Computed values

Task: estimate the r2SCAN meta-GGA result for Sr2PdPt3Ga4 [P-4m2, tetragonal].
Answer: ħω_p 4.40 eV, root-mean-square Fermi velocity 5.69 ×10⁵ m/s, resistivity–mean free path product (ρλ) 15.3 ×10⁻¹⁶ Ω m², minimum plasma frequency 3.09 eV, maximum plasma frequency 4.92 eV and resistivity × MFP along the best axis 11.9 ×10⁻¹⁶ Ω m²

Q: What does r2SCAN meta-GGA give for Ta2V3C4 [C2/m]?
A: The Re(ε) at 633 nm is 1.0 and the dielectric loss factor ε″ at 633 nm wavelength is 20.

Task: estimate the r²SCAN+rVV10 result for Cs3YSc2Te6 [C2/m, monoclinic].
Answer: E_above_hull 7 meV per atom, cohesive energy (E_coh) 4.05 eV per atom, ρ_calc 5.08 g cm⁻³ and DFT+SOC formation energy -1.534 eV per atom

Q: What does HSE06 hybrid DFT give for Ho3NbO7 [P-1, triclinic] (remark: 4f levels left out)?
A: The calculated bandgap energy is 4.43 eV.

Task: estimate the r2SCAN meta-GGA result for AlOF [P4_12_12, tetragonal].
Answer: E_above_hull 61 meV per atom, cohesive energy (E_coh) 5.93 eV per atom and ρ_calc 3.39 g cm⁻³

Q: What does HSE06 hybrid DFT give for Cs2VBr2Cl4 [I4/mmm]?
A: The calculated minimum vertical gap between the valence and conduction bands is 2.08 eV.

Q: What does r2SCAN meta-GGA give for Pd8AlSb2 [Immm, orthorhombic]?
A: The Re(ε) at 633 nm is -6.8 and the dielectric loss factor ε″ at 633 nm wavelength is 19.

Q: What does HSE06 hybrid DFT give for TmCrCl6 [C2, monoclinic] (remark: 4f moments left out)?
A: The max. abs. magnetic moment per Cr atom (within atomic spheres) is 2.77 μB.